Simulation summary

PBEsol + non-self-consistent spin-orbit coupling on rescaled r2SCAN geometries gives a free-standing 1.25 nm diameter [110] nanowire of NbP (I41md) (36 atoms per repeat, as Nb18P18) (remark: partly reconstructed from the ideal cut; functionals differ widely on its moments; its moments gain little, and may vanish with more k-points) a density of states at the Fermi level of 0.473 states/(eV atom).